According to HISS, a (100) film of CaCo2Si2 (about 10 Å thick, with Zn for the outermost Co) has a theoretical E_gap of 0.00 eV.

At the HSEsol level, the (100) surface of Ag2CuSnSe4 (space group I-4) (11.7 Å film) shows a theoretical E_gap of 0.17 eV.

At the HSE level, yttrium nitride (Y5N) (space group R-3m, #166) shows a theoretical E_gap of 0.00 eV.

At the r²SCAN level, AtC2Ca2 (space group C2/c, #15) shows a theoretical E_gap of 0.00 eV.

At the r2SCAN+SOC level, the (100) face of Mg-Y-Au compound Mg2YAu2 (space group I4/mmm, #139) (t_film = 8.1 Å) shows a theoretical E_gap of 0.00 eV.

At the sX-LDA level, a thin film exposing the (100) face of strontium trisulfide (SrS3) (~13 Å thick, outermost S replaced by O) (remark: doubtful: the cells may differ in a second way, such as a distortion that only some of them made, so their differences needn't come from the stated change) shows a theoretical E_gap of 2.38 eV.

According to mBEEF, yttrium hafnium phosphide (YHfP2) (space group R-3m, #166) has a theoretical E_gap of 0.00 eV.

At the GGA-PBEsol level, the (11-20) face of scandium tantalum oxide (Sc6TaO12) (space group R-3, #148) (t_film = 9.2 Å) shows a theoretical E_gap of 3.31 eV.

According to optPBE-vdW, KAgF2 (space group Pmma) has a theoretical E_gap of 1.13 eV.

At the HSE level, YAsTe (space group Pnma) shows a theoretical E_gap of 0.00 eV.

At the HISS level, the (11-20) surface of CsGaBiH (space group P3m1) (13.6 Å film) shows a theoretical E_gap of 1.71 eV.

At the HSE level, SrPb2B3P3O15 (space group C2) shows a theoretical E_gap of 6.39 eV.

At the DFT-LDA level, a thin film exposing the (010) face of scandium tantalum niobium carbide (Sc3Ta2NbC6) (thickness ≈ 14 Å, indexed as {11-20} in the underlying hexagonal cell, Y substituted for the outermost Sc) shows a theoretical E_gap of 0.00 eV.

At the GGA-PBEsol level, the (110) face of V-Au compound V8Au (space group I4/mmm, #139) (t_film = 12.5 Å) shows a theoretical E_gap of 0.00 eV.

According to GGA-PBEsol, the (001) face of Ca-Pt-In compound Ca8PtIn2 (space group C2/m, #12) (t_film = 6.7 Å) has a theoretical E_gap of 0.00 eV.

At the HSE level, the (001) face of BaSe3Si (space group C2/m, #12) (t_film = 10.7 Å) shows a theoretical E_gap of 3.25 eV.